Calculated properties

Compound & System & Functional & Remark & Result \\
\hline
amorphous HfO2 with 6.7 OH per nm² & tetrakis(dimethylamido)hafnium adsorbed on a full inhibitor layer of 1-octanethiol (bound by OctSH + OH* → C8H17S* + H2O; 4.2 per nm²), less one molecule per cell,, 1.19 nm² cell & optB88-vdW//r²SCAN+rVV10 & not checked against measurements; one patch of a glass that a learned potential made & adsorption energy of the intact molecule, negative when bound -1.07 eV \\
pristine TiN(100) & reaction MoCl5 → MoCl5* (between the inhibitors) at a full inhibitor layer of 1,2-ethanedithiol (bound by ethanedithiol → C2H5S2* + ½ H2; 3.4 per nm²), 1.78 nm² supercell & r²SCAN+rVV10 & not checked against measurements; its electronic state is in doubt; the adsorbed precursor is ionized, so this holds only at about one per cell; the inhibitors move aside, over an unknown barrier; the reference layer relaxed to a lower form; the top may be a constrained point on the way into the layer & activation energy from the adsorbed state 0.41 eV \\
bare W(110) & HfCl4 adsorbed on a full inhibitor layer of 1-octanethiol (bound by OctSH → C8H17S* + ½ H2; 6.1 per nm²), less one molecule per cell,, 1.48 nm² cell & transition-state theory on optB88-vdW//r²SCAN+rVV10 & not checked against measurements; with estimated vibrations & log10 of the rate constant for non-dissociative desorption in s⁻¹ at 150 °C 12.8 \\
methylated amorphous SiO$_{2}$ with 2.8 Si-CH$_{3}$/nm² and 1.4 OH/nm² (model of SiOCH) & reaction O-H* + Cu(hfac)2 → O-Cu(hfac)* + Hhfac (Cu(hfac)2 = bis(hexafluoroacetylacetonato)copper), 2.90 nm² supercell & HSE06-D3(BJ)//r²SCAN+rVV10 & not checked against measurements; one patch of a glass that a learned potential made; the slab may have a lower form & overall reaction energy, separated reactants to separated products 0.37 eV \\